At the transition-state theory on optB88-vdW//r²SCAN+rVV10 (no better than guessing on published processes) level, the initial uptake of HfCl4 after the inhibitor (dimethylamino)trimethylsilane (100 Pa; a layer with a one-molecule gap in each cell wherever it stays) on bare Cu(111) versus amorphous TiO2 with 4.1 OH per nm² (precursor at 10 Pa) (remark: r2SCAN+rVV10 missed its lab check on sticking probabilities; first steps on ideal surfaces, not a film's selectivity; one patch of a glass that a learned potential made; the limits are for a further step that takes 1 s or no time; this approach missed its lab check on selectivity) shows a lower bound on the base-10 logarithm of the uptake rate on Cu(111) relative to TiO2 at 150 °C of -8.1, a lower bound on the base-10 logarithm of the uptake rate on Cu(111) relative to TiO2 at 250 °C of -9.6, a lower bound on the base-10 logarithm of the uptake rate on Cu(111) relative to TiO2 at 350 °C of -10.6, an upper limit of log10(R_Cu(111)/R_TiO2) for uptake at 150 °C of 0.0, an upper limit of log10(R_Cu(111)/R_TiO2) for uptake at 250 °C of 0.0 and an upper limit of log10(R_Cu(111)/R_TiO2) for uptake at 350 °C of 0.0.